DFT results

formula & case & theory & result \\
\hline
clean (110) face of InP & reaction Ga(C2H5)3(g) → Ga(C2H5)2* + C2H5* (dissociative adsorption; Ga(C2H5)2 goes to the P atom and C2H5 to the In atom) at two top atoms that surface each other across a trough (bare In and bare P), 1.47 nm² cell & r2SCAN+rVV10 & d_Ga-P (new bond, final state) 2.40 Å; d_C-In (new bond, final state) 2.26 Å \\
GaP(110) (clean surface) & reaction Ga(CH3)3(g) → Ga(CH3)2* + CH3* (dissociative adsorption; Ga(CH3)2 goes to the P atom and CH3 to the Ga atom) at two bonded surface atoms (bare Ga and bare P), 1.25 nm² cell & r2SCAN+rVV10 & d_Ga–P (newly formed bond, final state) 2.33 Å; d_C–Ga (newly formed bond, final state) 1.97 Å \\